First-principles data

crystal & case & functional & remark & result \\
\hline
a free-standing (101) film of 8 cation layers cut from polar orthorhombic (Pca21) HfO2 & polar axis c, with 2 H2O taken up on each face and 1 × (H⁺ taken off on the positive face and H⁺ added on the negative face) per 36 Å² cell & r2SCAN+rVV10 & not checked against measurements & cation Bader charge averaged over cation layer 1 (layer 1 at the positive polar face) 2.64 e; cation Bader charge averaged over cation layer 2 (layer 1 at the positive polar face) 2.66 e; cation Bader charge averaged over cation layer 3 (layer 1 at the positive polar face) 2.66 e; cation Bader charge averaged over cation layer 4 (layer 1 at the positive polar face) 2.66 e; cation Bader charge averaged over cation layer 5 (layer 1 at the positive polar face) 2.66 e; cation Bader charge averaged over cation layer 6 (layer 1 at the positive polar face) 2.66 e \\
a free-standing (100) film of 3 cation layers cut from monoclinic (P21/c) Hf0.5Zr0.5O2 & Hf and Zr in alternate planes, bare & r2SCAN+rVV10 & not checked against measurements; it may have no barrier to the lower form; only metastable & average cation Bader charge in cation layer 1 (counted from the surface with the higher vacuum level) 2.58 e; average cation Bader charge in cation layer 2 (counted from the surface with the higher vacuum level) 2.65 e; average cation Bader charge in cation layer 3 (counted from the surface with the higher vacuum level) 2.58 e \\
unsupported 6-cation-layer ZrO$_2$ (010) slab cleaved from the monoclinic P21/c phase & both in-plane lattice parameters strained by -1.5%, bare faces & r2SCAN+rVV10 & not checked against measurements & cation Bader charge averaged over cation layer 1 on both sides (layer 1 = outermost) 2.62 e; cation Bader charge averaged over cation layer 2 on both sides (layer 1 = outermost) 2.66 e; cation Bader charge averaged over cation layer 3 on both sides (layer 1 = outermost) 2.66 e \\
free-standing TiO$_2$(110) thin film (rutile, P42/mnm, 4 cation layers) & 5 adsorbed H$_2$O per face in a 2×1 cell (38 Å²) & r2SCAN+rVV10 & not checked against measurements & cation Bader charge averaged over cation layer 1 on both sides (layer 1 = outermost) 2.36 e; cation Bader charge averaged over cation layer 2 on both sides (layer 1 = outermost) 2.36 e \\